First-principles data

We ran r²SCAN+rVV10 on C5H9N3S in P-1 and found that its enthalpy of formation is -0.05 eV/atom.
We ran r²SCAN on NaBC4O8 in Cmcm and found that its enthalpy of formation is -1.52 eV/atom.
We ran r²SCAN on KNb3O8 in Cmcm and found that its enthalpy of formation is -2.85 eV/atom.
When Sr2NiPt3Ge4 in P-4m2 is calculated with r²SCAN, the enthalpy of formation is -0.76 eV/atom.
We ran r²SCAN+rVV10 on NbSiSe in P4/nmm and found that its enthalpy of formation is -0.77 eV/atom.
When Mg6Zn5Ga in Cmmm is calculated with r²SCAN, the enthalpy of formation is -0.07 eV/atom.
When CrTi2V3(PO4)6 in P1 is calculated with r²SCAN+U, the enthalpy of formation is -2.61 eV/atom.
When Y4GeSbTe2 in P2/m is calculated with r²SCAN+rVV10, the enthalpy of formation is -1.50 eV/atom.
When RuRh4Pt7 in P-3m1 is calculated with r²SCAN, the enthalpy of formation is 0.01 eV/atom.
When PtNb8Se20 in C2/m is calculated with r²SCAN+rVV10, the enthalpy of formation is -0.89 eV/atom.
When Mg8IrIn2 in Immm is calculated with r²SCAN, the enthalpy of formation is -0.20 eV/atom.
When Ca2ZnAl in P4/mmm is calculated with r²SCAN, the enthalpy of formation is -0.22 eV/atom.
We ran r²SCAN on Ba2LaBiO6 in I4/m and found that its enthalpy of formation is -2.60 eV/atom.
We ran r²SCAN on Rb2PuO5 in P4/mmm and found that its enthalpy of formation is -2.07 eV/atom.
We ran r²SCAN on Hf2Co2Ir2ZnAl in P-4m2 and found that its enthalpy of formation is -0.71 eV/atom.
We ran r²SCAN on AuSb2O6 in P2_1/c and found that its enthalpy of formation is -1.03 eV/atom.